Simulation summary

Within MACE-MPA-0 (machine-learned potential), InAgTeSe [P2$_{1}$, No. 4] is found to have a shear modulus (Hill average) of 10.70 GPa, a Young's modulus (Hill average) of 29.21 GPa, a highest zone-centre vibration of the computed cell of 199.7 cm⁻¹, an energy of mixing from AgInTe2 and AgInSe2 in the P21 structure of 6.871 meV/atom, a Poisson's ratio (Hill average) of 0.365 and a longitudinal speed of sound in a polycrystal of 3.016 km/s.
NbTiCAs [P-3m1, No. 164] was studied in PET-MAD-S 1.6 (machine-learned potential), where its shear modulus (Hill average) equals 118.2 GPa, its Young's modulus (Hill average) equals 287.2 GPa, its elastic constant C11 equals 293.1 GPa, its elastic constant C12 equals 85.46 GPa, its elastic constant C13 equals 111.3 GPa and its elastic constant C33 equals 312.3 GPa.